When hexagonal NbRu3 (P6_3/mmc) is calculated with HSE06 hybrid DFT, the wavenumber of the lowest-lying optical phonon at the Brillouin zone centre (negative if imaginary) is -51.89 cm⁻¹.
We ran MACE-MPA-0 (machine-learned potential) on GaScIn2N4 (Cm) (+2% biaxial strain in the (100) plane, other dimensions held) and found that its wavenumber of the lowest-lying optical phonon at the Brillouin zone centre (negative if imaginary) is -43.86 cm⁻¹.
When tetragonal Hf2Ni (I4/mcm) is calculated with HSE06 hybrid DFT, the wavenumber of the lowest-lying optical phonon at the Brillouin zone centre (negative if imaginary) is 91.04 cm⁻¹.
When rutile SnO2 (P42/mnm) (-1.2% biaxial strain in the (100) plane) is calculated with GGA-PBEsol, the wavenumber of the lowest-lying optical phonon at the Brillouin zone centre (negative if imaginary) is 99.02 cm⁻¹.
We ran r2SCAN meta-GGA on tetragonal TiSnTe4 (I-4) and found that its wavenumber of the lowest-lying optical phonon at the Brillouin zone centre (negative if imaginary) is 36.02 cm⁻¹, its orientation-averaged phonon thermal conductivity at 300 K is 0.507 W/(m·K), its c-axis phonon thermal conductivity κ_ph at T = 300 K is 0.595 W/(m·K) and its isotropic average of the lattice thermal conductivity tensor at 300 K in the absence of isotopic disorder is 0.509 W/(m·K).
We ran GGA-PBEsol on trigonal Hf2CN4 (P-3m1) and found that its wavenumber of the lowest-lying optical phonon at the Brillouin zone centre (negative if imaginary) is 114.7 cm⁻¹, its average electronic part of the relative permittivity is 6.422, its long-wavelength index of refraction (isotropic average) is 2.534 and its Δn (n_e − n_o) is 0.384.
When cubic Gd3GaC (Pm-3m) is calculated with HSE06 hybrid DFT, the wavenumber of the lowest-lying optical phonon at the Brillouin zone centre (negative if imaginary) is 63.20 cm⁻¹.
We ran r2SCAN meta-GGA on monoclinic RbLiCd3O4 (Cm) and found that its wavenumber of the lowest-lying optical phonon at the Brillouin zone centre (negative if imaginary) is 63.03 cm⁻¹.